DFT results

According to a fit to the RPA's screening (on r2SCAN's bands), orthorhombic AgIn2PN4 (Pmn21) has a range-separation parameter of 1.40 Å⁻¹.
At the r²SCAN level, tetragonal MnCo2 (I4/mmm) shows a crystallographic density Dx of 8.13 g/cm³, a formation energy with respect to competing phases of 13 meV per atom, an atomisation energy per atom of 4.37 eV atom⁻¹ and a density of states at the Fermi level of 0.34 per eV per atom.
According to r²SCAN, hexagonal LiV26N27 (P-6m2) has a volume per atom of 8 Å³/atom.
According to r²SCAN, cubic Ni16GaSi31 (I-43m) has a K0 of 162 GPa.
At the RPBE level, the (010) surface of η-AuSn4 (Ccce) (remark: relaxed again to a volume 9% larger than its try's) shows a RPBE adsorption energy of O of 0.59 eV, a ΔE_ads(OOH) at the RPBE level of 3.66 eV and a ΔE(*O) − ΔE(*OOH) (GGA-RPBE) of -3.06 eV.
At the HSE06 level, tetragonal Rb2NaNbF6 (I4/mmm) shows a calculated E_gap of 2.2 eV.
At the r2SCAN+rVV10 level, trigonal Mo2CCl2 (P-3m1) shows a ΔE_vac across an isolated layer of 0.00 eV.
According to HSE06, Li3InO3 (P1) has a calculated minimum direct energy gap of 4.96 eV and a bandgap calculated with spin–orbit coupling (SOC) of 4.80 eV.
According to r²SCAN, orthorhombic ZrNi8Zn5Ga2Al2 (Amm2) has a G-modulus of 50 GPa and an elastic modulus of 135 GPa.
According to PBEsol, orthorhombic LaAl2N3 (Cmc21) has a formation enthalpy of -1.4 eV atom⁻¹.
According to r2SCAN+D4, NbO(AsO4) (P4/n) has a formation enthalpy of -2.2 eV atom⁻¹.
According to r2SCAN+rVV10, monoclinic Sn5O6 (P21/c) has a crystallographic density Dx of 6.05 g/cm³ and an atomisation energy per atom of 4.69 eV atom⁻¹.